According to PET-MAD-S 1.6 (machine-learned potential), N2 Zr3 (R3m, rhombohedral) has a volume of 14.8 Å³ per atom.

According to PBEsol, InAl4N5 (Imm2) has a shear modulus (Hill average) of 101.7 GPa, a Young's modulus (Hill average) of 257.8 GPa, a Poisson's ratio (Hill average) of 0.268, a Vickers hardness (empirical estimate) of 15.35 GPa and a longitudinal speed of sound in a polycrystal of 8.645 km/s.

According to PBEsol, As1 In4 N2 P1 (R3m, rhombohedral) has a density of states within about 0.2 eV of the Fermi level of 0.158 states/eV per atom.

According to rVV10, Ga1 Ni1 Ru1 Zn1 (F-43m, cubic) has a volume of 13.3 Å³ per atom.

At the PET-MAD-S 1.6 (machine-learned potential) level, C4 Ge1 Pb2 Si2 Sn1 (P1, triclinic) (+1% [001] uniaxial strain) shows an energy relative to the unstrained cell of 0.980 meV/atom and a uniaxial stress, positive in tension of 1.915 GPa.

According to DD-RSH-CAM+SOC, Hf3 O8 Sn1 (C2/m, monoclinic) has a calculated smallest direct gap of 5.909 eV.

According to HSE06, Br1 Cl2 H1 Rb4 (P2/m, monoclinic) has a shortest distance from Cl to its first shell of neighbours of 3.274 Å and a longest distance from Cl to its first shell of neighbours of 3.406 Å.

At the PBEsol level, InGa2S2 (R3m) shows a density of 5.274 g/cm³, a mean distance to the nearest neighbour of 2.617 Å, a lattice constant a of 3.744 Å, a lattice constant c of 24.78 Å and a mean distance from the S site to its 6 nearest neighbours of 2.671 Å.